According to LAK, antifluorite Rb2S (Fm-3m) (remark: without LO-TO splitting) has a top zone-centre optical mode of 155 1/cm.

According to MACE-MPA-0 (machine-learned potential), CuP2Sn (I-42d) (remark: without LO-TO splitting) has a top zone-centre optical mode of 277 1/cm.

At the PET-MAD-S 1.6 (machine-learned potential) level, ordered Hg0.5Zn0.5Te (R3m) ((0001)-plane biaxial strain: -1.2%) (remark: without LO-TO splitting) shows a top zone-centre optical mode of 173 1/cm.

According to PET-MAD-S 1.6 (machine-learned potential), ordered In0.5Al0.5N (P3m1) (remark: without LO-TO splitting) has a top zone-centre optical mode of 783 1/cm.